At the B2GP-PLYP-D3(BJ)//ωB97X-D3(BJ) level, the gas-phase dissociative ionization e⁻ + NbF4(OtBu) → NbF3(OtBu) + F⁺ + 2 e⁻ (remark: not checked against measurements) shows a thermochemical threshold at 0 K of 22.83 eV.